BeSe<sub>2</sub>Zn (space group I-42d, No. 122); a calculation of effective masses (r²SCAN on HSE06's structure, without spin-orbit coupling); hole mass in the lightest direction 0.65 mₑ; hole mass in the heaviest direction 0.66 mₑ; holes' distance to the next band at their edge 0.03 eV; electrons' least distance to the next band, among the states near their edge 0.02 eV; holes' least distance to the next band, among the states near their edge 0.00 eV
smithsonite (CO<sub>3</sub>Zn) (space group R-3c, No. 167); a calculation of effective masses (r²SCAN on HSE06's structure, without spin-orbit coupling); hole mass in the lightest direction 1.47 mₑ; hole mass in the heaviest direction 3.74 mₑ; holes' distance to the next band at their edge 0.93 eV; least vertical distance from the electrons' band to the next, near its edge, in r2SCAN 0.18 eV; holes' least distance to the next band, among the states near their edge 0.32 eV; distance from the electrons' edge to the other spin's 0.00 eV